SrMgAg4Al2 (space group R-3m)
functional: r2SCAN
ε2 at 3 eV excluding the intraband (Drude) term: 10
ε2 at 5 eV excluding the intraband (Drude) term: 2.8

Cr2IrAl2B2 (space group Cmmm)
functional: r2SCAN
density of states at the Fermi energy: 0.27 per eV per atom

NbNiCuIn (space group F-43m)
functional: r2SCAN
mean atomic volume: 14.9 Å³/atom

CeYH2Cl4 (space group P-6m2)
functional: HSE06
calculated band gap: 4.14 eV